crystal & symmetry & functional & result \\
\hline
germania & C2/c, No. 15 & DFT (r2SCAN) & electron mass (at 4° from the normal to the ab plane) 0.36 m_e; electron mass (along b) 0.38 m_e; electron mass (at 4° from a) 0.39 m_e \\
C₁₀H₁₄Cl₄CoN₄ & C2/c, No. 15 & r²SCAN+rVV10 & electron mass (at 20° from [10−1]) 11 m_e; electron mass (along b) 48 m_e \\
BiB2O4F & P32 & DFT (r2SCAN) & electron mass (in the ab plane) 2.7 m_e; electron mass (along c) 1.3 m_e \\
Cu₂DyO₂Se₂Tb & P4mm, No. 99 & DFT (r2SCAN) & electron mass (in the ab plane) 0.24 m_e; electron mass (along c) 0.40 m_e \\
AgNa₃S₂ & Ibam, No. 72 & DFT (r2SCAN) & electron mass (along a) 0.37 m_e; electron mass (along b) 0.44 m_e; electron mass (along c) 0.48 m_e \\
Ba₃O₉TiZr₂ & P3̄m1, No. 164 & DFT (r2SCAN) & electron mass (in the ab plane) 0.80 m_e; electron mass (along c) 0.82 m_e \\
Cu₂Na₂PuS₄ & C2/m, No. 12 & DFT (r2SCAN) & electron mass (at 3° from a) 3.1 m_e; electron mass (along b) 18 m_e; electron mass (at 3° from the normal to the ab plane) 32 m_e \\
H₄Li₂O₆Te & C2/c, No. 15 & r²SCAN+rVV10 & electron mass (at 10° from c) 0.54 m_e; electron mass (at 10° from the normal to the bc plane) 0.57 m_e; electron mass (along b) 0.58 m_e \\